cubic gallium monophosphide, Pd_Ga defect by DFT-r2SCAN → Bader charge of the Pd atom in charge state 0 -0.04 e, Bader charge of the Pd atom in charge state -2 -0.16 e, Bader charge of the Pd atom in charge state -3 -0.27 e
ordered Ga₀.₅Al₀.₅Sb (space group P4̄m2, no. 115), Pdᵢ defect, an ordered alloy by r2SCAN+rVV10 → Bader charge of the Pd atom in charge state 0 -0.71 e